Calculated properties

Q: What does DFT-LDA give for CaGa2Se4 (I-4)?
A: The formation energy is -0.96 eV per atom.

Task: estimate the DFT (PBE) result for Sc2AlN3 (Immm).
Answer: formation energy -1.58 eV per atom

Experiment gives WO2 (P21/c) a formation enthalpy of -570 kJ/mol (298 K).
Q: What does r2SCAN meta-GGA give for WO2 (P21/c) (remark: doubtful: it includes the strain energy of another functional's geometry)?
A: The formation energy is -1.79 eV per atom.

Experimentally, SiO2 (P42/mnm) has a formation enthalpy of -874.4 kJ/mol (stishovite, 298 K).
Task: estimate the DFT (PBE) result for stishovite (silica).
Answer: formation energy -2.53 eV per atom

In experiments on ZnS (sphalerite, F-43m), the formation enthalpy is -206 kJ/mol (298 K).
Task: estimate the DFT (PBEsol) result for 15R-ZnS (R3m) (started as R3m (form 2)).
Answer: formation energy -0.91 eV per atom

Q: What does DFT (PBEsol) give for VTiSi (F-43m)?
A: The formation energy is 0.45 eV per atom.

Task: estimate the PBE+U result for Ba2MnAs2O8 (C2/m).
Answer: formation energy -2.45 eV per atom

Q: What does DFT (PBEsol) give for VRuSi (F-43m)?
A: The formation energy is -0.24 eV per atom.

Task: estimate the DFT (PBEsol) result for Ti2HgN2 (P4mm) (remark: doubtful: it relaxed to a cell whose proportions differ from the given one's by over 8%).
Answer: formation energy -1.20 eV per atom

Task: estimate the DFT (PBEsol) result for magnesium silicon nitride (P-6m2).
Answer: formation energy -0.63 eV per atom

Q: What does DFT-LDA give for a two-dimensional crystal of thallium(I) iodide?
A: The formation energy is -0.79 eV per atom.

Task: estimate the r2SCAN meta-GGA result for VNbN (P3m1) (remark: doubtful: it includes the strain energy of another functional's geometry).
Answer: formation energy -0.95 eV per atom

Task: estimate the DFT (PBEsol) result for Mn2SeTe (C222).
Answer: formation energy -0.12 eV per atom

Q: What does PET-OMAD-S (machine-learned potential) give for K4Sb3Br3 (Cm)?
A: The formation energy is -0.96 eV per atom.

Task: estimate the r²SCAN+rVV10 result for MnCo3 (Pm-3m).
Answer: formation energy 0.00 eV per atom

Task: estimate the PET-OMAD-S (machine-learned potential) result for ZrTi2 (I4/mmm).
Answer: formation energy 0.06 eV per atom